First-principles data

Task: estimate the r²SCAN+D3(BJ) result for triclinic Zr2Sn3S5Se5 (P1, no. 1).
Answer: lattice parameter along the a axis 3.734 angstrom, lattice parameter b 6.096 angstrom and c lattice constant 16.42 angstrom